First-principles data

formula	space group	method	ΔEf [eV atom⁻¹]
orthorhombic BaPb7Zr4Ti4O24	Fmm2, no. 42	r2SCANh	-2.73
tetragonal YRh4Ga3	P4/mmm, no. 123	DFT-r2SCAN	-0.80